Simulation summary

Compound	Symmetry	System	Theory	Result
Cu3Si (10-10) surface	P63/mmc	-	r2SCAN	surface energy γ 1.1 J/m^2
Ge2Rh2Th (103) surface	I4/mmm	-	RPBE	adsorption energy of atomic oxygen at the GGA-RPBE level -1.25 eV; adsorption energy of atomic nitrogen at the GGA-RPBE level -0.52 eV; ΔE_N* − ΔE_O* (RPBE) 0.729 eV
Al5Se8 (100) surface	F-43m	-	PBEsol	surface energy γ 0.1 J/m^2
Hf5N5O2	C2/m	S interstitial defect (S_i)	r2SCAN	binding energy for single-S insertion -4.06 eV; ΔV on adding one S atom 17.5 Å3; ΔM_tot of the cell on adding one S atom 0.00 Bohr magnetons